Simulation summary

an independent-particle absorption spectrum (r2SCAN, shifted to HSE06's gap) run on LuGaF₆ [R-3], gap: HSE06, wavelength: 589, thickness: 500 finished: constringence = 112.1
an independent-particle absorption spectrum (r2SCAN, shifted to HSE06's gap) run on CsAsF₆ [R-3], gap: HSE06, wavelength: 150, thickness: 500 finished: constringence = 101.4
an independent-particle absorption spectrum (r2SCAN+rVV10, shifted to HSE06's gap) run on Tl2ZrF6 [P-3m1], gap: HSE06, wavelength: 180, thickness: 500 finished: constringence = 38.9
an independent-particle absorption spectrum (r2SCAN, shifted to G0W0's gap) run on GaTiO₃I [R-3] finished: constringence = 28.2, spread in the absorption edge across light polarizations = 0.02 eV, photovoltaic efficiency limit for an absorber thickness of 500 nm = 0.0 %, optical absorption coefficient α at 315 nm = 0.00 per μm, birefringence at a wavelength of 315 nm = 0.309, refractive index at a wavelength of 315 nm = 2.09
an independent-particle absorption spectrum (r2SCAN+rVV10, shifted to G0W0's gap) run on InAlO₃ [P6₃/mmc] finished: constringence = 57.0, spread in the absorption edge across light polarizations = 0.66 eV, photovoltaic efficiency limit for an absorber thickness of 500 nm = 0.0 %, optical absorption coefficient α at 230 nm = 3.17 per μm, birefringence at a wavelength of 230 nm = 0.056, refractive index at a wavelength of 230 nm = 2.04
an independent-particle absorption spectrum (r2SCAN+rVV10, shifted to G0W0's gap) run on AlGeO₃ [P-31m] finished: constringence = 59.3, spread in the absorption edge across light polarizations = 0.80 eV, photovoltaic efficiency limit for an absorber thickness of 500 nm = 0.0 %, optical absorption coefficient α at 230 nm = 0.00 per μm, birefringence at a wavelength of 230 nm = 0.109, refractive index at a wavelength of 230 nm = 1.89
an independent-particle absorption spectrum (r2SCAN+rVV10, shifted to HSE06's gap) run on tetragonal SnF₂ (remark: on HSE06's gap) finished: constringence = 20.7, optical absorption coefficient α at 240 nm = 19.95 per μm
an independent-particle absorption spectrum (r2SCAN+rVV10, shifted to HSE06's gap) run on RbSn₂F₅ [I4/mmm] (remark: on HSE06's gap) finished: constringence = 17.4, optical absorption coefficient α at 240 nm = 72.44 per μm
r2SCAN with independent particles and HSE06's gap run on dreyerite (BiVO₄) finished: constringence = 17.6
an independent-particle absorption spectrum (r2SCAN, shifted to HSE06's gap) run on K₂AgPS₄ [I-4], gap: HSE06, wavelength: 1064, thickness: 500 finished: constringence = 16.8
an independent-particle absorption spectrum (r2SCAN+rVV10, shifted to HSE06's gap) run on CsNbO₂F₂ [P4/mmm], gap: HSE06, wavelength: 589, thickness: 500 finished: constringence = 18.9
r2SCAN with independent particles and HSE06's gap run on ThZr2GeO8 [I-42m] finished: constringence = 43.0
an independent-particle absorption spectrum (r2SCAN+rVV10, shifted to HSE06's gap) run on CsRbS [Pnma], gap: HSE06, wavelength: 589, thickness: 500 finished: constringence = 15.3
an independent-particle absorption spectrum (PBEsol, shifted to HSE06's gap) run on Cs₂U₂O₇ [C2/m], gap: HSE06, wavelength: 589, thickness: 500 finished: constringence = 23.4
an independent-particle absorption spectrum (r2SCAN+rVV10, shifted to HSE06's gap) run on K₂NaPO₄ [I-4], gap: HSE06, wavelength: 589, thickness: 500 finished: constringence = 71.5
r2SCAN with independent particles and HSE06's gap run on AlBO₃ [R-3c] finished: constringence = 74.3
r2SCAN with independent particles and HSE06's gap run on Th₃ZrO₈ [I-42m] finished: constringence = 45.9
an independent-particle absorption spectrum (r2SCAN+rVV10, shifted to HSE06's gap) run on LuAuO2 [R-3m], gap: HSE06, wavelength: 589, thickness: 500 finished: constringence = 13.1
an independent-particle absorption spectrum (r2SCAN+rVV10, shifted to HSE06's gap) run on LiPS₄ [C2/m], gap: HSE06, wavelength: 589, thickness: 500 finished: constringence = 18.6
an independent-particle absorption spectrum (r2SCAN, shifted to G0W0's gap) run on wolframite InNbO₄ finished: constringence = 30.8, spread in the absorption edge across light polarizations = 0.11 eV, photovoltaic efficiency limit for an absorber thickness of 500 nm = 0.0 %, optical absorption coefficient α at 315 nm = 0.00 per μm, birefringence at a wavelength of 315 nm = 0.122, refractive index at a wavelength of 315 nm = 2.36
r2SCAN with independent particles and HSE06's gap run on ThTi₂O₆ [C2/m] finished: constringence = 27.2
an independent-particle absorption spectrum (r2SCAN+rVV10, shifted to HSE06's gap) run on HgCdS2 [Ibam], gap: HSE06, wavelength: 589, thickness: 500 finished: constringence = 11.1
an independent-particle absorption spectrum (r2SCAN+rVV10, shifted to HSE06's gap) run on KNaBe₂F₆ [P1], gap: HSE06, wavelength: 589, thickness: 500 finished: constringence = 130.0
an independent-particle absorption spectrum (PBEsol, shifted to HSE06's gap) run on Cd₂B₅O₉I·H₂O [P1], gap: HSE06, wavelength: 532, thickness: 500 finished: constringence = 39.4